Calculated properties

Compound  System  Theory  Remark  Result
low-density amorphous structure of InGaZnO4 at 5.53 grams per cubic centimetre  O atom (neighbours Ga at 1.84 Å (which has 4 O), Zn at 1.85 Å (4 O), Zn at 1.96 Å (4 O); H at 2.24 Å; 2.24 Å from the defect) at interstitial H (charge 0; as H on metal; nearest metals Zn at 1.7 Å, Zn at 1.7 Å, Ga at 3.0 Å, Zn at 3.3 Å and In at 3.4 Å)  DFT-r2SCAN  a learned potential made the glass; the structure isn't a minimum in HSE06; this form is never the stable one in HSE06  s-orbital spin population in the atom's PAW sphere 0.007 electrons; p-orbital spin population in the atom's PAW sphere 0.120 electrons
amorphous indium gallium zinc oxide with an atomic ratio of In:Ga:Zn = 1:2:1  O atom (neighbours Zn at 1.93 Å (which has 5 O), Zn at 1.99 Å (4 O), Zn at 2.02 Å (4 O), In at 2.22 Å (4 O); 2.91 Å from the defect) at an O vacancy holding one H (charge 0; as H on metal; the missing O was bonded to 1 In, 2 Ga and 1 Zn; nearest metals Ga at 1.7 Å, In at 1.8 Å, Ga at 2.1 Å, Zn at 2.6 Å and Zn at 3.6 Å)  LAK on r²SCAN geometries  a learned potential made the glass; this form is never the stable one in HSE06  s-orbital spin population in the atom's PAW sphere 0.004 electrons; p-orbital spin population in the atom's PAW sphere 0.049 electrons
a-InGaO (In:Ga = 1:1)  O atom (neighbours Ga at 1.83 Å (which has 3 O), In at 2.15 Å (5 O), In at 2.20 Å (6 O); 2.89 Å from the defect) at an O vacancy (charge +1; the missing O was bonded to 3 Ga; nearest metals Ga at 1.9 Å, Ga at 2.2 Å, Ga at 2.2 Å, Ga at 3.3 Å and In at 3.3 Å)  HSE06 on r²SCAN geometries  a learned potential made the glass; it may ionize in a larger cell; this form is never the stable one in HSE06  s-orbital spin population in the atom's PAW sphere 0.006 electrons; p-orbital spin population in the atom's PAW sphere 0.037 electrons
a-InGaO (In:Ga = 1:2)  In atom (neighbours O at 2.09, 2.18, 2.20 and 2.42 Å; nearest metal Ga at 3.09 Å; 2.07 Å from the defect) with the most spin in its sphere at an O vacancy (charge +1; the missing O was bonded to 1 In and 2 Ga; nearest metals In at 2.1 Å, Ga at 2.3 Å, Ga at 2.4 Å, In at 3.1 Å and Ga at 3.5 Å)  HSE06 on r²SCAN geometries  a learned potential made the glass; this form is never the stable one in HSE06  s-orbital spin population in the atom's PAW sphere 0.228 electrons; p-orbital spin population in the atom's PAW sphere 0.084 electrons; d-projected spin population within the atomic PAW sphere 0.001 electrons
amorphous indium gallium zinc oxide with an atomic ratio of In:Ga:Zn = 1:1:2  Ga atom (neighbours O at 1.84, 1.85 and 1.93 Å; nearest metal Ga at 2.99 Å; 1.6 Å from the defect) with the most spin in its sphere at an O vacancy (charge +1; the missing O was bonded to 1 In, 1 Ga and 1 Zn; nearest metals Ga at 1.6 Å, In at 2.0 Å, Zn at 2.4 Å, Zn at 3.2 Å and Zn at 3.3 Å)  DFT-r2SCAN  a learned potential made the glass; this form is never the stable one in HSE06  s-orbital spin population in the atom's PAW sphere 0.098 electrons; p-orbital spin population in the atom's PAW sphere 0.105 electrons; d-projected spin population within the atomic PAW sphere 0.004 electrons
a-GaZnO (Ga:Zn = 1:2)  O atom (neighbours Zn at 1.91 Å (which has 3 O), Zn at 1.93 Å (4 O), Zn at 1.98 Å (4 O), Zn at 2.02 Å (4 O); 3.24 Å from the defect) at an O vacancy (charge +1; the missing O was bonded to 4 Zn; nearest metals Zn at 1.8 Å, Zn at 2.0 Å, Zn at 2.1 Å, Ga at 2.9 Å and Zn at 3.0 Å)  HSE06 on r²SCAN geometries  a learned potential made the glass; this form is never the stable one in HSE06  s-orbital spin population in the atom's PAW sphere 0.003 electrons; p-orbital spin population in the atom's PAW sphere 0.035 electrons
a-InGaO (In:Ga = 2:1)  In atom (neighbours O at 2.10, 2.15, 2.16, 2.20, 2.25 and 2.46 Å; nearest metal In at 3.13 Å; 5.1 Å from the defect) at an O vacancy (charge +1; the missing O was bonded to 2 In and 1 Ga; nearest metals In at 1.8 Å, In at 2.1 Å, Ga at 2.6 Å, Ga at 3.2 Å and Ga at 3.4 Å)  HSE06 on r²SCAN geometries  a learned potential made the glass; this form is never the stable one in HSE06  s-orbital spin population in the atom's PAW sphere 0.005 electrons; p-orbital spin population in the atom's PAW sphere 0.003 electrons; d-projected spin population within the atomic PAW sphere 0.001 electrons
a-GaZnO (Ga:Zn = 2:1)  O atom (neighbours Ga at 1.86 Å (which has 3 O), Ga at 1.87 Å (4 O), Ga at 2.06 Å (5 O); 2.69 Å from the defect) at an O vacancy holding one H (charge 0; as H on metal; the missing O was bonded to 2 Ga and 1 Zn; nearest metals Ga at 1.6 Å, Ga at 1.8 Å, Zn at 2.1 Å, Ga at 3.2 Å and Ga at 3.3 Å)  HSE06 on r²SCAN geometries  a learned potential made the glass; this form is never the stable one in HSE06  s-orbital spin population in the atom's PAW sphere 0.006 electrons; p-orbital spin population in the atom's PAW sphere 0.065 electrons
a-GaZnO (Ga:Zn = 5:1)  Ga atom (neighbours O at 1.81, 1.87, 1.91 and 1.94 Å; nearest metal Ga at 3.11 Å; 2.3 Å from the defect) at interstitial H (charge 0; as H on metal; nearest metals Ga at 2.0 Å, Ga at 2.1 Å, Ga at 2.3 Å, Ga at 2.5 Å and Ga at 3.0 Å)  HSE06 on r²SCAN geometries  a learned potential made the glass; this form is never the stable one in HSE06  s-orbital spin population in the atom's PAW sphere -0.004 electrons; p-orbital spin population in the atom's PAW sphere -0.006 electrons; d-projected spin population within the atomic PAW sphere 0.001 electrons
amorphous indium gallium zinc oxide with an atomic ratio of In:Ga:Zn = 1:3:6  Zn atom (neighbours O at 1.87, 1.91, 1.93 and 2.24 Å; nearest metal Zn at 2.94 Å; 4.67 Å from the defect) at an O vacancy (charge +1; the missing O was bonded to 2 Ga and 2 Zn; nearest metals Ga at 1.8 Å, Zn at 2.2 Å, Zn at 2.4 Å, Ga at 3.0 Å and Zn at 3.1 Å)  DFT-r2SCAN  a learned potential made the glass; it may ionize in a larger cell; this form is never the stable one in HSE06  s-orbital spin population in the atom's PAW sphere 0.008 electrons; p-orbital spin population in the atom's PAW sphere 0.005 electrons; d-projected spin population within the atomic PAW sphere 0.000 electrons
a-GaZnO (Ga:Zn = 1:5)  Zn atom (neighbours O at 1.90, 1.99 and 2.06 Å; nearest metal Zn at 2.73 Å; 1.7 Å from the defect) with the most spin in its sphere at an O vacancy (charge +1; the missing O was bonded to 1 Ga and 2 Zn; nearest metals Zn at 1.7 Å, Zn at 1.8 Å, Ga at 2.5 Å, Zn at 2.7 Å and Zn at 2.8 Å)  LAK on r²SCAN geometries  a learned potential made the glass; this form is never the stable one in HSE06  s-orbital spin population in the atom's PAW sphere 0.076 electrons; p-orbital spin population in the atom's PAW sphere 0.070 electrons; d-projected spin population within the atomic PAW sphere 0.000 electrons
a-InGaO (In:Ga = 1:5)  O atom (neighbours Ga at 1.89 Å (which has 3 O), Ga at 1.91 Å (5 O), In at 2.04 Å (6 O); 3.63 Å from the defect) at an O vacancy holding one H (charge 0; as H on metal; the missing O was bonded to 3 Ga; nearest metals Ga at 1.9 Å, Ga at 1.9 Å, Ga at 2.0 Å, Ga at 3.1 Å and Ga at 3.6 Å)  DFT-r2SCAN  a learned potential made the glass; this form is never the stable one in HSE06  s-orbital spin population in the atom's PAW sphere 0.007 electrons; p-orbital spin population in the atom's PAW sphere 0.050 electrons
amorphous indium gallium zinc oxide with an atomic ratio of In:Ga:Zn = 1:3:2  H atom (neighbours Ga at 1.63 Å (which has 3 O), In at 2.25 Å (4 O); nearest O at 2.75 and 2.75 Å) at an O vacancy holding one H (charge 0; as H on metal; the missing O was bonded to 2 In and 1 Ga; nearest metals In at 1.7 Å, In at 2.0 Å, Ga at 2.2 Å, Zn at 3.4 Å and Zn at 3.5 Å)  HSE06 on r²SCAN geometries  a learned potential made the glass; this form is never the stable one in HSE06  s-orbital spin population in the atom's PAW sphere 0.035 electrons